DFT results

Within r2SCAN+rVV10, NiCrTe₄ in C2/m, no. 12 is found to have a heat of formation of -0.3 eV atom⁻¹. Within MS2, Pt₇Ag₃ in Amm2, no. 38 is found to have a heat of formation of 0.0 eV atom⁻¹. Within r2SCAN, Cu24CrSn3W4S32 in I-42m is found to have a heat of formation of -0.4 eV atom⁻¹. Pb₁₅Zr₁₆WO₄₈ in P1, no. 1 was studied in r2SCAN, where its heat of formation equals -2.7 eV atom⁻¹.